Calculated properties

When the (001) surface of ScNbGe (I4/mmm) (14.8 Å film) is calculated with r²SCAN+SOC, the surface energy is 1.0 J/m². When the (001) surface of Pt2Cu (I4/mmm) (11.2 Å film) is calculated with DFT-r2SCAN, the surface energy is 2.0 J/m². When the (010) surface of Sc2VC2 (C2/c) (14.5 Å film) is calculated with DFT-HSE06 (remark: doubtful: it includes the strain energy of another functional's geometry), the surface energy is 2.3 J/m². We ran DFT-r2SCAN on the MoSi2-type OsAl$_{2}$ (100) surface (9.5 Å thick film) and found that its surface energy is 3.0 J/m².